compound, symmetry, case, theory, remark, result
amorphous InGaZnO_x (In/Ga/Zn molar ratio 2/1/3), -, "O atom (neighbours Zn at 1.94 Å (which has 4 O), Ga at 1.96 Å (5 O), Zn at 2.03 Å (4 O), Zn at 2.06 Å (5 O); 3.04 Å from the defect) at an O vacancy holding one H (charge +1; as H on metal; the missing O was bonded to 1 In and 2 Zn; nearest metals Zn at 1.8 Å, In at 2.0 Å, Zn at 2.6 Å, Zn at 3.4 Å and Zn at 3.4 Å)", r2SCAN ΔSCF, "not checked against measurements; a learned potential made the glass; without the cell's charged background, about 0.2 eV higher per unit of positive charge", ΔBE(O 1s) relative to the O mean in the defect-free film 0.67 eV
cleavage of the Si-N bond in Si(OH)F2-NHSiH3 (Si3N4 cluster model) by aqueous HF in the presence of HCl, -, "3 extra explicit H2O, [preassociated etchant] = 1 M, associative mechanism", LC-ωPBE-D3(BJ)/SMD//B3LYP-D4, this method missed its lab check, Gibbs free energy of the reactant complex relative to the separated reactants at 25 °C 22.7 kJ mol⁻¹; free energy of TS1 (Si–F formation with H transfer) relative to the isolated reactants at 25 °C 46.3 kJ mol⁻¹; Gibbs free energy of the intermediate (adduct) relative to the separated reactants at 25 °C -20.7 kJ mol⁻¹; Gibbs free energy of the product complex relative to the separated reactants at 25 °C -48.3 kJ mol⁻¹
amorphous In-Zn oxide (In:Zn = 1:1), -, "O atom (of a hydroxyl; neighbours Zn at 2.03 Å (which has 5 O), In at 2.27 Å (6 O), In at 2.36 Å (5 O); H at 0.984 Å; 0.98 Å from the defect) at interstitial H (charge +1; as a hydroxyl; nearest metals Zn at 2.5 Å, Zn at 2.6 Å, Zn at 2.6 Å, In at 2.6 Å and In at 2.8 Å)", r2SCAN with a full core hole, such values missed their lab check; a learned potential made the glass, shift in the O K-edge absorption threshold with respect to the same atom without the defect 1.64 eV; O K-edge NEXAFS centroid shift referenced to the same atom without the defect 1.10 eV
technetium-doped 2H-WSe2 (P63/mmc) at a doping level of 6.7×10²⁰ atoms/cm³ (4.17% W-site substitution), -, "bulk layered, fixed cell of the undoped crystal (r2SCAN+rVV10), periodic neutral dopants, C2v site, SOC excluded", r2SCAN on r2SCAN+rVV10 geometries, "not checked against measurements; another form is close in energy, and other methods may prefer it", "calculated centroid of the majority-spin Tc d-derived in-gap level, measured from the valence band maximum 0.75 eV; calculated bottom of the majority-spin Tc d level in the gap, above the valence band edge 0.62 eV; calculated majority-spin Tc d gap-level top, E − E_VBM 0.82 eV; occupancy of the majority-spin Tc d-like gap state 100 %; localisation on the Tc atom of the majority-spin in-gap Tc d band 30 %"
HfZrO4, Cmmm, substitutional Re on the Hf site (Re_Hf), r2SCAN with HSE06 band edges, "spin-orbit coupling matters here, and is left out; less sure for a partly filled d or f shell; the host's gap may be too narrow", transition level ε(-/0) measured from the VBM 4.29 eV; transition level ε(-/0) measured down from the CBM 1.00 eV
melt-quenched amorphous InGaZnO4 (quench rate 3 K/ps), -, "O atom (bonded to 1 Ga and 3 Zn at 1.87 to 2.05 Å), pristine structure from quench run 6", HSE06 on r2SCAN geometries, such values missed their lab check; a learned potential made the glass, ¹⁷O quadrupolar coupling constant C_Q -2.94 MHz
cubic GaAs, -, "Ga vacancy complexed with substitutional Si on the Ga site (V_Ga–Si_Ga), charge 0, Cs symmetry, atom: the defect's Si, with 4 As as neighbours", r2SCAN, the ground state's spin is unsure, largest eigenvalue of the on-site force-constant matrix (all other atoms held fixed) 12.2 eV/Å²; intermediate principal value of the onsite force-constant tensor Φii (all other atoms clamped) 11.3 eV/Å²; smallest eigenvalue of the on-site force-constant matrix with all other atoms held fixed 10.8 eV/Å²
a free-standing (001) film of 6 cation layers cut from antipolar orthorhombic (Pbca) ZrO2, -, "indexed on a 10.1 × 5.3 × 5.1 Å cell, bare, doped with 1 Ge for Zr per 53 Å² cell, dopants in the middle layers", LDA on r2SCAN+rVV10 geometries, not checked against measurements, energy to incorporate germanium from rutile-structured GeO2 while expelling monoclinic ZrO2 1.039 eV per Ge; magnitude of the doping-induced change in the vacuum-level step 0.13 eV
reaction HCl* + O* → OH* + Cl* on Al/Cu-terminated θ-CuAl2(101), -, -, harmonic transition-state theory on optB88-vdW//rev-vdW-DF2, the same calculation in rev-vdW-DF2 missed its lab check on barriers, "base-10 logarithm of the per-site forward rate constant in s⁻¹ at 200 °C and unit coverages 10.6; base-10 logarithm of the per-site forward rate constant in s⁻¹ at 300 °C and unit coverages 10.7; base-10 logarithm of the per-site forward rate constant in s⁻¹ at 400 °C and unit coverages 10.8; log10 kb (s⁻¹ per site, unit coverages) at 300 °C 5.9"
"wz-GaN:Sr,Zr with 8.33% Sr and 8.33% Zr as percentages of all cation sites", -, "unstressed, disorder represented by a single Ga40Sr4Zr4N48 quasirandom cell", PBEsol, not checked against measurements, "κ⊥ (static, perpendicular to c, fixed strain) 11.70; εzz (static, z ∥ c) at constant strain 13.75"
wet-etch step in which aqueous H3O⁺ cleaves the Si-Si bond of the Si cluster model Si(SiH3)2F-SiH3 by acid hydrolysis, -, "3 extra explicit H2O, [etchant] = 1 M, associative pathway", r2SCAN-D4/SMD//B3LYP-D4, "this method missed its lab check; no saddle was found, so a constrained structure stands in for it; probably too high, as the hydronium must stay beside the bond", "ΔG‡(TS1) vs. separated reactants (Si–O formation, 25 °C) 113.7 kJ mol⁻¹"
Co, Fm-3m, "complex of off-centre F_Co with one O interstitial, periodic simulation cell of 108 sites", RPBE on rescaled r2SCAN geometries, "not checked against measurements; may include binding to the vacancy beside F; the interaction reaches far, so further shells and periodic images may matter; only an order of magnitude, with no vibrational entropy", "common logarithm of the equilibrium pair formation constant at 100 °C (pairs over the product of unbound solutes, each normalised per host atom, at infinite dilution) 14.0; common logarithm of the equilibrium pair formation constant at 400 °C (pairs over the product of unbound solutes, each normalised per host atom, at infinite dilution) 7.8"
"Si0.5Ge0.5(100)-(2×1), with one H on each dimer atom", -, "etch step (*Ge)(*Si)GeH2 + H(g) → (*Ge)GeH3 + *Si• (H• breaking the Ge-Si back bond, from the Ge side; once the site has reacted with 1 H2), at a site with one Ge that starts bonded to H at 1.53, H at 1.54, Si at 2.39 and Ge at 2.43 Å, whose 2.39 Å bond breaks, 1.22 nm² cell", rev-vdW-DF2//r2SCAN+rVV10, not checked against measurements; one random arrangement of the alloy, reaction energy from separated reactants to product -1.06 eV
reaction Ir(MeCp)(chd)* → Ir(cyclo[C(CH2)CHCHCHCH])(chd)* + H* on Ir(100), -, "chd: 1,3-cyclohexadiene", harmonic transition-state theory on RPBE//rev-vdW-DF2, "an adsorbate's ring lies on the surface, and has nearly left its metal", "log10 k_fwd (s⁻¹) at 200 °C 4.4; log10 k_fwd (s⁻¹) at 300 °C 5.9; log10 k_fwd (s⁻¹) at 400 °C 6.9; log10 kb (s⁻¹ per site, unit coverages) at 300 °C -3.8"
"fluorinated monoclinic HfO2(-111), with 18.3 F per nm²", -, "Al atom (in CH3Al; bonded to C, and to 3 F of the surface) of reacted AlHMe2 (split into CH3Al (on F) and CH4 (with no bond to the surface)), coverage 0.76 per nm²", PBEsol ΔSCF on r2SCAN+rVV10 geometries, "not checked against measurements; the surface is metastable, as it has a lower form; other products may be lower", core-level Al 2p3/2 binding-energy shift (relative to Al bonded to H and 2 C in gaseous AlHMe2) 2.40 eV
Al3Hf, I4/mmm, "unsupported 1.16-nm-thick nanosheet with (101) faces, made, D0₂₂ structure, 13 atomic layers, Al-terminated on both faces with the cut 0.90 Å above the next Al layer, 300 K, current along [1-1-1]", PBEsol on rescaled r2SCAN geometries, not checked against measurements; partly reconstructed from the ideal cut, "ballistic conductance normalised to width 5.15 G₀/nm; specific ballistic conductance Gb/A 0.343 ×10¹⁵ S/m²; ratio of ballistic conductance per cross-sectional area to that of the bulk 0.708; conductivity ratio σ/σ_bulk assuming equal, constant relaxation times 0.562"
amorphous SiO2 with 4.1 F per nm², -, "C atom (bonded to 2 H and 2 C; one of 2 alike) of intact adsorbed BuNH2, coverage 0.69 per nm²", PBEsol ΔSCF on r2SCAN+rVV10 geometries, "its lab check passed, but had no case like this; one small patch, and a learned potential made the glass; the surface is metastable, as it has a lower form", "C 1s core-level binding energy (CLBE, from the surface's pre-adsorption vacuum level, aligned to one measured peak) 291.11 eV"
β-Ga2O3, C2/m, "interstitial As, charge +5, no free-carrier scattering, averaged over directions", PBEsol (partly with r2SCAN force constants) + T-matrix and Boltzmann transport, the same calculation in r2SCAN missed its lab check on dopants that give free carriers; the defect's scattering is probably a little low, defect concentration for a 10% reduction in lattice thermal conductivity at 300 K 1.1e+19 per cm³; defect concentration for a 50% reduction in lattice thermal conductivity at 300 K 1.9e+20 per cm³
quartz-type GeO2, -, substitutional Br on the O site (Br_O), DD-RSH-CAM, -, "d_min(Br–O), q = +3 1.82 Å; Δr(Br) from the lattice site, q = +3 1.34 Å; d_min(Br–Ge), q = +1 2.23 Å; Δr(Br) from the lattice site, q = +1 0.49 Å; d_min(Br–Ge), q = -1 2.20 Å; Δr(Br) from the lattice site, q = -1 0.55 Å"
Ga3AlP4, P-43m, "substitutional Mo on the Al site (Mo_Al), ordered phase of the alloy", DD-RSH-CAM, -, ZPL position for electron capture by a center of charge +1 1.19 eV; relaxation energy for electron capture in charge state +1 0.11 eV; PL peak position for radiative electron capture by the +1 charge state 1.08 eV; emission FWHM at 300 K for electron capture in charge state +1 0.18 eV
the reaction Al(iPr-amd)(CH3)* → Al(CH3)* + iPr-amd* on Al/Cu-terminated η2-CuAl(001) (axes b < c < a), -, "iPr-amd: N,N'-diisopropylacetamidinate", harmonic transition-state theory on r2SCAN+rVV10//rev-vdW-DF2, "the same calculation in rev-vdW-DF2 missed its lab check on barriers; the barrier may be far too high, as the path may not begin at the reactant's lowest pose", "log10 k_fwd (s⁻¹) at 200 °C -2.2; log10 k_fwd (s⁻¹) at 300 °C 0.8; log10 k_fwd (s⁻¹) at 400 °C 2.8; log10 kb (s⁻¹ per site, unit coverages) at 300 °C 2.8"
polar orthorhombic (Pca21) HfO2 with Ho on 12.5% of the cation sites and compensating vacancies on 3.12% of the O sites, -, "stress-free, one quasi-random Hf28Ho4O62 cell, uniform polarization reversal with oxygen crossing the cation planes, through Pbcm", PBEsol, not checked against measurements, "polarization reversal barrier 176.5 meV per formula unit; energy of the switched state referenced to the as-built state, dopants staying on the same sites 20.6 meV per formula unit; spontaneous polarisation along c, taken as half the switched charge 69.7 μC/cm2"
interstitially dissolved O in the subsurface region of CoSi2(110) terminated by Co and Si, -, "oxygen overlayer of 9.9 atoms/nm² (8 per cell), most loosely bound atom at its most stable interstitial site within a depth of 2.15 Å, others left adsorbed", rev-vdW-DF2, "this method missed its lab check on pure metals; metastable, as a structure with a displaced host atom lies lower", ΔE relative to on-surface O 0.92 eV
C_O-H complex near the a-SiO2/a-InGaZnO4 interface, -, distance from interface 1 into the amorphous SiO2: 1.2 Å, HISS, one site in one model; a metastable level in HSE06; includes a wider rearrangement of the stack; an unsure charge correction; its depth differs with its charge; the same calculation in HSE06 missed its lab check, defect level (+2/+1) above EV of a-InGaZnO4 1.94 eV